ωB97M-V//r2SCAN+rVV10 run on SiOCH, modeled as methylated amorphous SiO2 with 2.8 Si-CH3 and 1.4 OH per nm², reaction [C4H7O2]* + Ru(tmm)(CO)3 → [C4H7O2]Ru(tmm)(CO)2* + CO (Ru(tmm)(CO)3 = tricarbonyl(trimethylenemethane)ruthenium) at a full inhibitor layer of butanoic acid (bound by nPrCOOH + OH* → C4H7O2* + H2O; 0.7 per nm²), 1.45 nm² cell (remark: not checked against measurements; an unconfirmed saddle; one patch of a glass that a learned potential made; the slab may have a lower form) finished: transition-state energy (relative to the separated reactants) = 1.30 eV, activation barrier (from the adsorbed state) = 1.90 eV